TaMn2Si in Fm-3m, neutral Ta vacancy, 32-atom cell by HSE06 hybrid DFT => N(E) within ~0.4 eV of E$_F$ 0.320 states/eV per atom, spin polarisation near the Fermi level 27.10 %, net spin magnetic moment per cell 20.55 Bohr magnetons, max. atomic spin moment m$_s$ 3.264 Bohr magnetons
Zn$_3$SSe$_2$ (100) surface in No. 119, d$_{slab}$ = 7.8 Å by r2SCAN+D4 => ionization potential 6.05 eV
Pt-Ga-Sn compound Pt$_{12}$GaSn$_3$ in No. 123 by r2SCAN meta-GGA => unit-cell edge length a 4.001 Å, c 15.96 Å
CaYZn10 in Pmmm, neutral Ca interstitial, 24-atom cell, from the pure elements by vdW-DF3-opt1 (remark: doubtful: it includes the strain energy of another functional's geometry) => defect formation enthalpy ΔH$_f$ 2.01 eV
iridium oxide IrO$_2$ in No. 205, N substitutional on O, 1 in every 16 substituted by GGA-PBEsol => substitution energy 1.69 eV
nickel tungsten oxide NiWO$_4$ in No. 12, Ga substitutional on Ni (site 2 of 2), 1 in every 4 substituted by GGA-PBEsol => substitution energy -1.79 eV
Pb8Se5Te3 in R-3m, neutral Te-on-Pb antisite (site 3 of 4), 48-atom cell by HSE06 hybrid DFT => computed widest gap in the density of states around E$_F$ 0.545 eV, computed occupied-unoccupied gap 0.545 eV
Al$_2$AsBi (110) surface in No. 122, d$_{slab}$ = 8.5 Å by HSE06 hybrid DFT => computed smallest valence-to-conduction band gap at the same k-point 1.705 eV
barium iron hydride BaFe$_2$H$_6$, (10$\bar{1}$1)-oriented film, ≈9-Å-thick layer with the outermost H substituted by F, indices in the ordered crystal's lattice basis by GGA-PBEsol => N(E) within ~0.2 eV of E$_F$ 0.333 states/eV per atom, spin polarisation near the Fermi level -57.91 %, max. atomic spin moment m$_s$ 2.574 Bohr magnetons
cobalt platinum nickel silicide CoPt$_2$Ni$_2$Si$_4$ in No. 156 by PET-OMat-S (machine-learned potential) => V/N 14.1 Å³/atom
TiIrCoAl in F-43m, Pt substituting for Ir, 1 in 8 by r2SCAN meta-GGA => substitution energy 0.04 eV
Sc-Ir-Co compound Sc$_2$IrCo in No. 123, neutral H interstitial, vs. pure elements, 32 atoms/cell by r2SCAN meta-GGA => defect formation enthalpy ΔH$_f$ -0.82 eV